Computed values

Crystal	Symmetry	System	Method	⁶⁹Ga quadrupolar coupling constant C$_{Q}$ [MHz]	Electric field gradient asymmetry parameter	Voronoi spin population of the atom [electrons]	N$_{s}$↑ − N$_{s}$↓ in the atom's PAW sphere [electrons]	N$_{p}$↑ − N$_{p}$↓ in the atom's PAW sphere [electrons]	d-projected spin magnetization within the atom's PAW sphere [electrons]
wurtzite GaN	P63mc	Ca on Ga's site next to Mn on Ga's site, charge -1, spin 2, about Cs symmetry, nucleus: Ga with 4 N at 1.90 to 1.96 Å, 3.29 Å from the atom with the most spin, mean of 2 alike	HSE06	-11.1	0.29	0.007	0.002	0.003	0.002